Calculated properties

[r2SCAN meta-GGA] PdSiF6 (R-3), 600 K: grain-interior phonon thermal conductivity parallel to a at 100 nm grain size = 2.6 W m⁻¹ K⁻¹, b-axis lattice thermal conductivity of a single 100 nm grain = 2.6 W m⁻¹ K⁻¹, κ_L ∥ c (within one 100 nm grain) = 3.2 W m⁻¹ K⁻¹
[r2SCAN meta-GGA] Ca2Pt3O8 (R-3m), 300 K: grain-interior phonon thermal conductivity parallel to a at 100 nm grain size = 15 W m⁻¹ K⁻¹, b-axis lattice thermal conductivity of a single 100 nm grain = 15 W m⁻¹ K⁻¹, κ_L ∥ c (within one 100 nm grain) = 6.3 W m⁻¹ K⁻¹
[r²SCAN+rVV10] PrBr3 (P63/m), at 300 K: grain-interior phonon thermal conductivity parallel to a at 100 nm grain size = 1.1 W m⁻¹ K⁻¹, b-axis lattice thermal conductivity of a single 100 nm grain = 1.1 W m⁻¹ K⁻¹, κ_L ∥ c (within one 100 nm grain) = 2.4 W m⁻¹ K⁻¹
[r2SCAN meta-GGA] cerium(III) thioborate (CeBS3) (Pna21), 600 K: grain-interior phonon thermal conductivity parallel to a at 100 nm grain size = 0.53 W m⁻¹ K⁻¹, b-axis lattice thermal conductivity of a single 100 nm grain = 0.62 W m⁻¹ K⁻¹, κ_L ∥ c (within one 100 nm grain) = 0.89 W m⁻¹ K⁻¹